Calculated properties

Q: What does CCSD(T)//ωB97X-D3(BJ) give for the gas-phase dissociative ionization e⁻ + ZrCpH2 → ZrH2 + Cp⁺ + 2 e⁻ (remark: not checked against measurements)?
A: The thermochemical reaction threshold ΔE(0 K) is 13.26 eV.

Task: estimate the r2SCAN-D4//ωB97X-D3(BJ) result for the gas-phase ion-pair formation e⁻ + RhCp(C2H4)2 → RhCp(C2H4)⁻ + C2H4⁺ + e⁻ (remark: not checked against measurements).
Answer: thermochemical reaction threshold ΔE(0 K) 10.94 eV

Task: estimate the PBE0-D3(BJ)//ωB97X-D3(BJ) result for the gas-phase ion-pair formation e⁻ + SiH2(iBu) → SiH(iBu)⁺ + H⁻ + e⁻ (remark: not checked against measurements).
Answer: thermochemical reaction threshold ΔE(0 K) 9.91 eV

Task: estimate the r2SCAN-D4//ωB97X-D3(BJ) result for the gas-phase dissociative ionization e⁻ + Se(tBu)Cl → Se(tBu)⁺ + Cl + 2 e⁻ (remark: not checked against measurements).
Answer: thermochemical reaction threshold ΔE(0 K) 11.09 eV

Task: estimate the PBE0-D3(BJ)//ωB97X-D3(BJ) result for dissociative electron ionisation of an isolated GeBr4 molecule giving neutral GeBr3, Br⁺ and 2 outgoing electrons (remark: not checked against measurements).
Answer: thermochemical reaction threshold ΔE(0 K) 14.77 eV

Task: estimate the PBE0-D3(BJ)//ωB97X-D3(BJ) result for the gas-phase ion-pair formation e⁻ + MoCl5(NH2) → MoCl4(NH2)⁺ + Cl⁻ + e⁻ (remark: not checked against measurements).
Answer: thermochemical reaction threshold ΔE(0 K) 6.54 eV

Q: What does ωB97M-V//ωB97X-D3(BJ) give for the gas-phase dissociative electron attachment e⁻ + In(iPr)2 → In(iPr) + iPr⁻ (remark: not checked against measurements)?
A: The thermochemical reaction threshold ΔE(0 K) is 1.06 eV.

Task: estimate the ωB97M-V//ωB97X-D3(BJ) result for the gas-phase ion-pair dissociation e⁻ + WO2H → WO2⁺ + H⁻ + e⁻ (remark: not checked against measurements).
Answer: thermochemical reaction threshold ΔE(0 K) 11.39 eV

Task: estimate the CCSD(T)//ωB97X-D3(BJ) result for the gas-phase ion-pair formation e⁻ + PH(tBu) → PH⁻ + tBu⁺ + e⁻ (remark: not checked against measurements).
Answer: thermochemical reaction threshold ΔE(0 K) 8.43 eV

Task: estimate the PBE0-D3(BJ)//ωB97X-D3(BJ) result for the gas-phase ion-pair dissociation e⁻ + IrHF → IrH⁺ + F⁻ + e⁻ (remark: not checked against measurements; a ground state's spin is unsure).
Answer: thermochemical reaction threshold ΔE(0 K) 9.43 eV

Q: What does ωB97M-V//ωB97X-D3(BJ) give for the reaction AsHF(g) + e⁻ → AsF⁺(g) + H(g) + 2e⁻ (remark: not checked against measurements)?
A: The thermochemical reaction threshold ΔE(0 K) is 12.02 eV.

Task: estimate the B2GP-PLYP-D3(BJ)//ωB97X-D3(BJ) result for the gas-phase dissociative ionization e⁻ + Si(OMe)2(OEt) → Si(OMe)2⁺ + OEt + 2 e⁻ (remark: not checked against measurements; a structure keeps a stray imaginary mode).
Answer: thermochemical reaction threshold ΔE(0 K) 11.26 eV

Task: estimate the PBE0-D3(BJ)//ωB97X-D3(BJ) result for the polar dissociation of an isolated MnO2Cl molecule by electron impact to isomerized MnOCl⁺ and O⁻ (remark: not checked against measurements; a ground state's spin is unsure).
Answer: thermochemical reaction threshold ΔE(0 K) 11.88 eV

Task: estimate the r2SCAN-D4//ωB97X-D3(BJ) result for the formation of the loosely bound complex NI2⁻ and a free I atom by DEA to NI3 in the gas phase (remark: not checked against measurements).
Answer: thermochemical reaction threshold ΔE(0 K) -1.74 eV

Q: What does r2SCAN-D4//ωB97X-D3(BJ) give for the gas-phase dissociative electron attachment e⁻ + HfCl3(NEtMe) → HfCl3⁻ + NEtMe (remark: not checked against measurements)?
A: The thermochemical reaction threshold ΔE(0 K) is 2.93 eV.

Q: What does ωB97M-V//ωB97X-D3(BJ) give for the gas-phase dissociative ionization e⁻ + LuI → Lu + I⁺ + 2 e⁻ (remark: not checked against measurements; includes a large, rough spin-orbit shift; an atom's spin-orbit lowering may be too small)?
A: The thermochemical reaction threshold ΔE(0 K) is 14.25 eV.